Computed values

1. perovskite ScLaO3, electrons in the conduction band: HSE06 with spin–orbit coupling Seebeck coefficient S at T = 300 K and doping concentration 1e+18 cm⁻³ -539 uV/K, Seebeck coefficient S at T = 300 K and doping concentration 1e+19 cm⁻³ -343 uV/K, Seebeck coefficient S at T = 300 K and doping concentration 1e+20 cm⁻³ -164 uV/K, Seebeck coefficient S at T = 300 K and doping concentration 1e+21 cm⁻³ -63 uV/K
2. PtMnTeO6 in P-31c: r²SCAN+U and HSE06 static dielectric constant κ 10.5